bare amorphous HfO2, reaction Hf(NEtMe)4 → Hf(NEtMe)3* + NEtMe* (Hf(NEtMe)4 = tetrakis(ethylmethylamido)hafnium), 1.19 nm² cell / r²SCAN+rVV10 (remark: crowded by its periodic images; one patch of a glass that a learned potential made) / net Bader charge of the reacting O atom at the TS: -1.33 e / net Bader charge of the reacting N atom at the TS: -1.22 e
a-SiO2 (4.1 OH/nm²), reaction O-[C3H9Si]* + WF6 → O-WF5* + [C3H9Si]F at a full inhibitor layer of (dimethylamino)trimethylsilane (bound by SiMe3(NMe2) + H* → SiC3H9* + C2H7N; 2.8 per nm²), 1.45 nm² cell / r²SCAN+rVV10 (remark: one patch of a glass that a learned potential made; the slab has a lower form) / net Bader charge of the reacting O atom at the TS: -1.44 e / net Bader charge of the reacting Si atom at the TS: 2.95 e / net Bader charge of the reacting W atom at the TS: 3.45 e / net Bader charge of the reacting F atom at the TS: -0.75 e
amorphous Al2O3 with 7.2 OH per nm², reaction O-H* + MoCl5 → O-MoCl4* + HCl at a full inhibitor layer of dichlorodimethylsilane (bound by SiMe2Cl2 + H* → SiC2H6Cl* + HCl; 3.6 per nm²), less one molecule per cell,, 1.11 nm² cell / r²SCAN+rVV10 (remark: one patch of a glass that a learned potential made; the slab has a lower form) / net Bader charge of the reacting O atom at the TS: -1.14 e / net Bader charge of the reacting H atom at the TS: 0.54 e / net Bader charge of the reacting Mo atom at the TS: 2.20 e / net Bader charge of the reacting Cl atom at the TS: -0.58 e